First-principles data

| Compound | Space group | Case | Theory | Remark | Result |
|---|---|---|---|---|---|
| elementary step SiH<sub>2</sub>I<sub>2</sub>(ads) → SiHI<sub>2</sub>(ads) + H(ads) on CsCl-structured RuSi(110) terminated by both Ru and Si, at CO precoverage of 6.2 nm⁻² | - | 0.97 nm² cell | optB88-vdW//rev-vdW-DF2 | the same calculation in rev-vdW-DF2 missed its lab check on clean surfaces' barriers; it may split as it lands | activation barrier from the adsorbed reactant 0.52 eV |
| pristine Ir(111) | - | band of the symmetric Ga-C stretch of CH3 bonded to Ga (one mode per cell) at the reacting site after the step GaMe3 → GaMe2* + Me*, 1.0 nm² cell | rev-vdW-DF2 | such values missed their lab check in r2SCAN+rVV10; the product may have lower forms | harmonic wavenumber 484 cm-1 |
| amorphous oxide of In and Ga in the atomic ratio 1:5 | - | O atom (neighbours Ga at 1.84 Å (which has 4 O), Ga at 1.90 Å (5 O), Ga at 1.98 Å (6 O)), defect-free, quenched sample 1, 1 eV broadening, energy scale calibrated to ZnO's measured peak | r²SCAN with a full core hole | not checked against measurements; a learned potential made the glass | peak cross-section of the O K-edge absorption (1st of 3 peaks) 0.96 Mb; peak cross-section of the O K-edge absorption (2nd of 3 peaks) 0.79 Mb; peak cross-section of the O K-edge absorption (3rd of 3 peaks) 0.81 Mb |
| amorphous oxide of In and Zn in the atomic ratio 1:3 | - | O atom (neighbours Zn at 1.90 Å (which has 4 O), In at 2.10 Å (5 O), In at 2.12 Å (6 O)), defect-free, quenched sample 5, 1 eV broadening, energy scale calibrated to ZnO's measured peak | LAK with a full core hole on r²SCAN geometries | not checked against measurements; a learned potential made the glass | peak cross-section of the O K-edge absorption (1st of 3 peaks) 0.86 Mb; peak cross-section of the O K-edge absorption (2nd of 3 peaks) 0.81 Mb; peak cross-section of the O K-edge absorption (3rd of 3 peaks) 0.51 Mb |
| initially bare 4H-SiC(11-20) after adsorption of 7.5 I per nm² | - | 1.07 nm² cell | r²SCAN+rVV10 | from a provisional projection | mean ICOHP of the intact back bonds to C before the modification (surface Si bonded to 1 I of the added atoms) -8.54 eV; mean ICOHP of the intact back bonds to C after the modification (surface Si bonded to 1 I of the added atoms) -7.63 eV |
| O in-diffusion saddle point at the (0001)-oriented Ti surface | - | 1.9 O atoms/nm², between its most stable site up to 2.15 Å deep and that 2.15 to 4.3 Å deep | rev-vdW-DF2 | magnetic, but relaxed without spin | height of O above the clean surface's top atoms -1.46 Å; distance from O to the nearest Ti 1.95 Å; Bader charge of O -1.36 e |
| diamond cubic Si | Fd-3m | sulfur–platinum defect pair (S<sub>Si</sub>–Pt<sub>Si</sub>), charge -1, spin 1/2, about Cs symmetry, nucleus: S with 2 Si at 2.20 Å and 1 Pt at 2.40 Å, part of the defect, 2.4 Å from the atom with the most spin | HSE06 | this charge is never the stable one; the isotropic part lacks core polarization | principal ³³S hyperfine value (smallest in size) -8.34 MHz; principal ³³S hyperfine value (middle in size) -9.50 MHz; principal ³³S hyperfine value (largest in size) -12.5 MHz |
| quartz (SiO<sub>2</sub>) | P3<sub>2</sub>21 | hydrogen–vacancy defect pair (H<sub>i</sub>–V<sub>Si</sub>), net spin 1 μB at charge 0 and 0 μB at charge -1, in a metastable form at charge -1 | HISS | - | mass-weighted displacement ΔQ between the charge states (0/-1) 6.95 amu^½ Å; largest displacement of an atom between the charge states (0/-1) 1.05 Å |